First-principles data

1. AgCu3Zn4 (P4/mmm), Au substituting for Cu (site 3 of 3), 1 in 12: HSE06 hybrid DFT (remark: doubtful: it includes the strain energy of another functional's geometry) substitutional energy -0.27 eV
2. Ca3Cu4Si2 (C2/m, #12), (010) surface plane, 4.0 Å film: r2SCAN meta-GGA specific surface energy 1.07 J m⁻²
3. SrAu2ZnSn (I-4m2, #119): PET-OMAD-S (machine-learned potential) formation energy per atom -0.52 eV atom⁻¹
4. Ta4WMn5 (P4/mmm, #123): HSE12 electronic DOS in a window of about ±0.2 eV centered on the Fermi energy 0.199 states/eV per atom